Q: What does r²SCAN-D4//ωB97X-D3(BJ) give for gaseous Mo(CH3N(CH3)NH)(N(CH3)2)3?
A: The singlet–triplet splitting E(T) − E(S) is 7.5 kJ mol⁻¹.

Task: estimate the rev-vdW-DF2 with HSE06 band edges result for a Cu interstitial (Cu_i) in zinc-blende CdTe in #216 (atoms exchanged with reservoirs of the pure elements) (remark: a lower state may be missing; not checked against measurements).
Answer: defect formation energy at mid-gap 0.94 eV and favoured charge state with the Fermi energy at the middle of the band gap 1 e